Simulation summary

Task: estimate the r²SCAN+rVV10 result for the band of the wag of NH2 bonded to Si (2 modes per cell) at the reacting site after the step N-H* + HfCl4 → N-HfCl3* + HCl on silicon (100)-(2×1) surface with one NH₂ group and one hydrogen atom per dimer and the groups lined up on one side of the row (cell area 1.2 nm²) (remark: the product may have lower forms).
Answer: lowest harmonic normal-mode frequency within the band 483 cm^-1, harmonic vibrational frequency of the band's highest mode 516 cm^-1, harmonic frequency ω seen with the IR field perpendicular to the surface plane 514 cm^-1 and harmonic vibrational frequency (E ∥ surface) 483 cm^-1

Q: What does r²SCAN+rVV10 give for the band of the symmetric N-C stretch of CH3 bonded to N (3 modes per cell) at the reacting site after the step O-H* + HfCp(NMe2)3 → O-Hf(NMe2)3* + CpH on α-cristobalite SiO2(101) with 4.9 single silanols per nm² (1.6 nm² cell) (remark: such values missed their lab check in r2SCAN+rVV10; the product may have lower forms)?
A: The lowest harmonic normal-mode frequency within the band is 938 cm^-1, the harmonic vibrational frequency of the band's highest mode is 984 cm^-1, the harmonic frequency ω seen with the IR field perpendicular to the surface plane is 982 cm^-1 and the harmonic vibrational frequency (E ∥ surface) is 962 cm^-1.

Q: What does r²SCAN+rVV10 give for the band of the antisymmetric N-C stretch of CH3 bonded to N (mixed with the rock of CH3 bonded to N; 2 modes per cell) at the reacting site after the step N-H* + HfCp(NMe2)3 → N-Hf(C5H5)(NMe2)2* + HNMe2 on (0001) face of beta-Si₃N₄ carrying 6.0 NH₂ sites and 6.0 NH sites per nm² (cell area 1.5 nm²) (remark: such values missed their lab check in r2SCAN+rVV10; the product may have lower forms)?
A: The lowest harmonic normal-mode frequency within the band is 1148 cm^-1, the harmonic vibrational frequency of the band's highest mode is 1163 cm^-1, the harmonic frequency ω seen with the IR field perpendicular to the surface plane is 1163 cm^-1 and the harmonic vibrational frequency (E ∥ surface) is 1155 cm^-1.

Q: What does r²SCAN+rVV10 give for the band of the C-H stretch of CH3 bonded to N (the higher in wavenumber of 2 such; 2 modes per cell) at the reacting site before the step NMe2* + H* → HNMe2 (earlier: HNMe2 dissociates at a bond to H) on clean Rh(111) (cell area 1.0 nm²) (remark: such values missed their lab check in r2SCAN+rVV10)?
A: The lowest harmonic normal-mode frequency within the band is 2991 cm^-1 and the harmonic vibrational frequency of the band's highest mode is 2997 cm^-1.